Simulation summary

formula; space group; functional; result
Sc4AlN2S; P-6m2, #187; r²SCAN; "interband part of Im ε(ω) at a photon energy of 0.5 eV 21; interband part of Im ε(ω) at a photon energy of 0.75 eV 19; interband part of Im ε(ω) at a photon energy of 1 eV 8.7; interband part of Im ε(ω) at a photon energy of 1.25 eV 17; interband part of Im ε(ω) at a photon energy of 1.5 eV 11; interband part of Im ε(ω) at a photon energy of 2 eV 10"
RhInSn; F-43m, #216; r²SCAN; "interband part of Im ε(ω) at a photon energy of 3 eV 16; interband part of Im ε(ω) at a photon energy of 5 eV 7.1"
SrSn3Se4; Cmmm, #65; r2SCAN+rVV10; "interband part of Im ε(ω) at a photon energy of 0.5 eV 4.2; interband part of Im ε(ω) at a photon energy of 0.75 eV 5.0; interband part of Im ε(ω) at a photon energy of 1 eV 6.6; interband part of Im ε(ω) at a photon energy of 1.25 eV 9.2; interband part of Im ε(ω) at a photon energy of 1.5 eV 13; interband part of Im ε(ω) at a photon energy of 2 eV 16"
MgCoSi; P4/nmm; r²SCAN; "interband part of Im ε(ω) at a photon energy of 3 eV 10; interband part of Im ε(ω) at a photon energy of 5 eV 8.2"
Sc3PdS; Cmcm, #63; r²SCAN; "interband part of Im ε(ω) at a photon energy of 0.5 eV 48; interband part of Im ε(ω) at a photon energy of 0.75 eV 39; interband part of Im ε(ω) at a photon energy of 1 eV 36; interband part of Im ε(ω) at a photon energy of 1.25 eV 27; interband part of Im ε(ω) at a photon energy of 1.5 eV 19; interband part of Im ε(ω) at a photon energy of 2 eV 9.9"
TaSbS4; P2/m, #10; r2SCAN+rVV10; "interband part of Im ε(ω) at a photon energy of 3 eV 5.0; interband part of Im ε(ω) at a photon energy of 5 eV 11"
BaSrAl2; Amm2, #38; r²SCAN; "interband part of Im ε(ω) at a photon energy of 3 eV 8.1; interband part of Im ε(ω) at a photon energy of 5 eV 3.8"
RbKZn2BiAs; P3m1, #156; r2SCAN+rVV10; "interband part of Im ε(ω) at a photon energy of 3 eV 11; interband part of Im ε(ω) at a photon energy of 5 eV 4.4"